Sn3GeO8 (Cmmm), +1% uniaxial strain along [010]
functional: rigid-ion Morse (force field)
average volume per atom: 11 Å³ per atom

SnSi₄C₅ (R3m), biaxially strained by +3% in the (0001) plane
functional: GFN1-xTB (tight binding)
hole conductivity effective mass (directional harmonic mean): 1.965 m_0
energy relative to the unstrained structure: 30.25 meV per atom
average in-plane normal stress (+ tensile, − compressive): 13.14 GPa

SnGeC6 (P-42m), at 6 GPa
functional: MACE-MPA-0 (machine-learned potential)
remark: doubtful: it relaxed to a cell whose proportions differ from the given one's by over 8%
average volume per atom: 9 Å³ per atom

Cu3PAs (Pmm2)
functional: PBE+D3(BJ)
average volume per atom: 16 Å³ per atom

Ti₃WSi₈ (Cm)
functional: DFT-PBE
density ρ: 5.355 g cm⁻³
average nearest-neighbor distance: 2.499 Å
lattice constant a: 7.061 Å
unit cell dimension b: 7.170 Å
unit-cell parameter c: 6.993 Å
interaxial angle β in the conventional cell: 104.7 °

NbPt₂Se₆ (P3̄m1)
functional: GFN1-xTB (tight binding)
average volume per atom: 18 Å³ per atom

ZnSn3O4, sheet
functional: DFT-PBE
remark: doubtful
CBM depth below vacuum: 2.7 eV

ZB indium arsenide, biaxially strained by -0.8% in the (001) plane
functional: PBE0
calculated energy band gap: 0.5 eV
measured: unstrained InAs (zincblende, F-43m): band gap = 0.35 eV (300 K)